Simulation summary

Calculations on intermetallic AgIn₂ (Fm3̄m, cubic) with r2SCAN yield a real part of the dielectric constant at a wavelength of 633 nm of -36 and an ε2 at 633 nm of 23.

With r2SCAN, we obtain for lead titanium oxide (PbTiO₃) (R3̄, rhombohedral) a 6s-projected electron count per Pb site in the occupied bands of 1.7, a centroid of the occupied Pb 6s PDOS (E_VBM = 0) of -6.07 eV, a 6p-projected electron count per Pb site in the occupied bands of 1.0, a centroid of the occupied Pb 6p PDOS (E_VBM = 0) of -3.04 eV, a 3d-projected electron count per Ti site in the occupied bands of 1.9 and a centroid of the occupied Ti 3d PDOS (E_VBM = 0) of -3.70 eV.

With r2SCAN, we obtain for intermetallic Sr₂Pd₅Cu₂Bi (P4/mbm, tetragonal) a maximum ρλ over the transport axes of 44.0 ×10⁻¹⁶ Ω m².

With r2SCAN+U shifted to the HSE06 gap, we obtain for strontium nickel fluoride (SrNiF₄) (I4/mcm, tetragonal) a RI at 589 nm (polarization ⊥ c) of 1.51 and a real part of the refractive index for E ∥ c at 589 nm of 1.52.

Calculations on intermetallic TaNbFe₂ (P4/mmm, tetragonal) with r2SCAN yield a m(Ta) of -0.35 μB, a m(Nb) of -0.36 μB and a m(Fe) of 1.69 μB.

Calculations on the 237Np Mössbauer spectrum of Cs2KNpF6 (R-3m) with r2SCAN yield a Np Mössbauer isomer shift with respect to NpAl₂ of 34 mm/s.

Calculations on intermetallic BaAl (R3̄m, rhombohedral) with r2SCAN+rVV10 yield a real part of the dielectric constant at a wavelength of 633 nm of -2.0 and an ε2 at 633 nm of 14.

With r2SCAN + SOC, we obtain for lithium aluminum hydride (Li₃AlH₆) (R3̄, rhombohedral) a valence-band spin splitting of 0.00 meV, a linear spin-splitting coefficient for holes of 0.00 eV Å, a spin splitting ΔCB of 0.00 meV and a spin-splitting parameter α of the conduction band of 0.00 eV Å.